Q: What does DD-PBE0 on HSE06 geometries give for Sc_La in hexagonal lanthana [P-3m1, #164] (charge +1, spin 1/2, about Cs symmetry, nucleus: La with 7 O at 2.33 to 2.71 Å, 5.25 Å from the atom with the most spin, mean of 2 alike) (remark: the isotropic part lacks core polarization)?
A: The ¹³⁹La isotropic hyperfine coupling constant is 2.23 MHz and the anisotropic ¹³⁹La hyperfine coupling constant b (A∥ = a + 2b) is 1.00 MHz.